First-principles data

According to RPBE ΔSCF on r2SCAN+rVV10 geometries, a surface Ti atom (bonded to 8 Si, and to N of the adsorbate; 0.2 Å above the adsorbate-free surface's top heavy atom) beside intact adsorbed Zr(NMe2)4 on bare (001) surface of C54-TiSi₂ (surface coverage 0.64 nm⁻²) (remark: its lab check passed, but had no case like this; the thin slab distorts; the surface is metastable, as it has a lower form; its calibration, in a metal, may not carry over; a bond of the surface opens) has a Ti 2p3/2 binding energy (referenced to the Fermi level, calibrated to one measured line) of 454.03 eV.

At the DFT-HSE06 level, a substitutional Rh atom in C (space group No. 227) (charge 0, spin 1/2, about C3v symmetry, nucleus: Rh with 12 C at 1.83 to 2.57 Å, part of the defect, 1.83 Å from the atom with the most spin) shows a net unpaired spin inside the atomic Voronoi polyhedron of 0.288 electrons, a s-orbital spin population in the atom's PAW sphere of 0.002 electrons, a p-orbital spin population in the atom's PAW sphere of 0.095 electrons and an integrated d spin density inside the atomic PAW sphere of 0.186 electrons.

At the r2SCAN on r2SCAN+rVV10 geometries level, an N atom (in H3N2; bonded to 2 H and N, and to Ta of the surface) of the adsorbed product of the step N2H4 → NHNH2* + H* (N2H4 dissociates at a bond to H) on clean Ta(110) surface (surface coverage 0.81 nm⁻²) (remark: the product may have lower forms) shows a net Bader charge of the nitrogen atom in the ground state of -0.92 e, a QTAIM charge of N in the presence of the core hole, including the hole's charge of -1.06 e and a number of electrons gained by the adsorbate on core-hole formation from Bader analysis, which overestimates the charge transfer of 0.61.

At the r2SCAN-D4//ωB97X-D3(BJ) level, the silylation Pt(acac)2 + SiHCl₃ → Pt(SiCl₃)(acac) + acacH in the gas phase (Hacac: acetylacetone (enol), acac: acetylacetonate) (remark: not checked against measurements) shows a TS enthalpy at 298 K relative to separated reactants (singlet pathway, step 1 of 2) of 91.1 kJ/mol.

At the ωB97M-V with measured sublimation enthalpies and rev-vdW-DF2's formation energy of the solid level, the reaction Ru(dmbd)(CO)3(g) + Al(CH3)3(g) → RuAl(s) + 9/4 CHCCCH(g) + 3 CO(g) + 29/4 H2(g) (dmbd: 2,3-dimethylbutadiene) (remark: this method missed its lab check) shows a heat of reaction at 298 K (ΔH) of 11.71 eV.

At the DFT-r2SCAN level, Sc-substituted polar orthorhombic ZrO₂ with Sc on 12.5% of cation sites and 3.12% of the O sites vacant to compensate it (film orientation (001), biaxial strain -2%, alloy model: one Zr₂₈Sc₄O₆₂ SQS, domain state: single, tensor axes: 1 = long axis, 3 = P direction from the fluorite reference) (remark: not checked against measurements; the polar phase is strongly distorted) shows a piezoelectric tensor component e33 of 1.60 C/m², a piezoelectric tensor component e31 of 2.52 C/m², a piezoelectric tensor component e32 of -1.91 C/m², a piezoelectric tensor component e15 of 0.41 C/m² and a piezoelectric tensor component e24 of 1.13 C/m².

According to r2SCAN+rVV10 on r2SCAN geometries, an added Ir atom in a-CaMgSi₂O₆ (most stable site in each amorphous cell, cell-averaged) (remark: not checked against measurements; a learned potential made the glass) has a charge-state transition level (+3/+2) referenced to the VBM of 1.68 eV, a charge-state transition level (+2/+1) referenced to the VBM of 1.88 eV, a charge-state transition level (+1/0) referenced to the VBM of 2.36 eV and a charge-state transition level (0/−1) referenced to the VBM of 2.82 eV.

At the r2SCAN on r2SCAN+rVV10 geometries level, a Cl atom (bonded to Hf) of intact adsorbed HfCl4 on bare m-HfO₂(001) surface (surface coverage 0.95 nm⁻²) (remark: the surface is metastable, as it has a lower form; partly dissociated, with a bond stretched by over 18%; a bond of the surface opens) shows a net Bader charge of the chlorine atom in the ground state of -0.62 e, a QTAIM charge of Cl in the presence of the core hole, including the hole's charge of 0.10 e and a number of electrons gained by the adsorbate on core-hole formation from Bader analysis, which overestimates the charge transfer of 0.26.

According to r2SCAN+rVV10, the etch step Cl(g) → Cl (on the site's own Si), with the surface's Si-Si and Si-Si (the named bond) parted, and Si-Cl formed (the first reaction of Cl• near the Si-Si back bond of (*Si)2SiCl2; once the site has reacted with 1 Cl2) on Si(111), with one Cl on each top Si atom (1.15 nm² cell) (remark: an adsorbed atom starts beneath the surface; includes the strain of a crowded layer; without the halogen atom's spin-orbit coupling) has a ZPE correction to E_TS (referenced to separated reactants) of 0.00 eV and a ZPVE correction to the adsorption energy before reaction of 0.01 eV.

At the rev-vdW-DF2//r2SCAN+rVV10 level, the reaction GaCH3* → Ga* + CH3* (decomposition of an adsorbed fragment; the group's CH3 moves to a surface Ge atom that is three or more bonds from its site) bridging neighbouring atoms of two dimers in one row (Ge and Ge) on clean Ge(001)-(2×1) apart from the reaction site (2.56 nm² supercell) (remark: not checked against measurements) shows an energy of reaction of -0.39 eV and a reaction energy to the product, at the best site found of -0.75 eV.

According to DD-PBE0 on HSE06 geometries, the Y-O pair (Y_Al–Oᵢ) in α-Al₂O₃ (space group No. 167) (charge +2, spin 1, about C1 symmetry, nucleus: O with 1 O at 1.38 Å and 3 Al at 1.88 to 2.04 Å, 5.26 Å from the atom with the most spin) has a ¹⁷O isotropic hyperfine coupling constant of -2.39 MHz, a ¹⁷O anisotropic hfi parameter (A∥ − a)/2 of -4.81 MHz, an eQV_zz/h at the ¹⁷O nucleus of -16.7 MHz and a net unpaired spin inside the atomic Voronoi polyhedron of 0.036 electrons.

At the PBEsol ΔSCF on r2SCAN+rVV10 geometries level, a C atom (in C2H8NOSi; bonded to 3 H and N; one of 2 alike) of the adsorbed product of the step O-SiH(NMe2)2* + H2O → O-SiH(NMe2)(OH)* + HNMe2 (earlier: SiH(NMe2)3 binds at O-H and loses NMe2 as HNMe2) on OH-terminated α-cristobalite SiO₂(101) bearing 4.9 single Si–OH groups per square nanometer (surface coverage 0.61 nm⁻²) (remark: not checked against measurements; the product may have lower forms) shows a C 1s CLS (ref.: C bonded to 3 H and N in SiH(NMe2)3 gas) of 0.12 eV.

At the r2SCAN+rVV10 level, one Ne atom in Al₃O₃N (amorphous) (at one cell's bottleneck, in a ring of 5 Al, 1 N and 4 O atoms, centred 1.61 Å from the nearest atom of the undisturbed glass, closest contact Ne to O 2.12 Å, at the transition state) (remark: a learned potential made the glass) shows a net Bader charge of the neon atom of -0.08 e, a maximum displacement d_max of any glass atom of 0.69 angstrom and a strain energy stored in the glass of 1.24 eV.

According to HSE06//r2SCAN+rVV10, the reaction H(g) → H(surface) on H-covered buckled-dimer Si₀.₅Ge₀.₅(100)-p(2×2) (3.3 H per nm², starting from the bare surface) (1.23 nm² supercell) (remark: r2SCAN+rVV10 missed its lab check on metals; one random arrangement of the alloy) has a coverage-averaged reaction energy, 0 → this coverage of -3.09 eV.

At the harmonic transition-state theory on rev-vdW-DF2 level, CH₃OH* → CH₃O* + H* on Ir(111) with 2.5 nm⁻² of preadsorbed N,N'-dimethylacetamidinate (1.61 nm² cell, Me-amd: N,N'-dimethylacetamidinate) (remark: this method missed its lab check on clean surfaces' barriers; any barrier to entering the layer is left out) shows a log10 of the reactive uptake coefficient at 300 °C, excluding site blocking by the layer of -2.8.

At the r2SCAN+rVV10 level, the band of the symmetric C-H stretch of CH3 bonded to Al (the lower in wavenumber of 2 such; one mode per cell) at the reacting site before the step AlMe2* → AlMe* + Me* (earlier: AlMe3 monomer dissociates at its bond to Me) on amorphous InGaZnO₄ with no adsorbates (1.2 nm² surface cell) (remark: one small patch, and a learned potential made the glass) shows a mean bond distance of the stretching bonds of 1.101 angstrom and a bond-projected interatomic force constant in Cartesian coordinates of 28.5 eV/Å².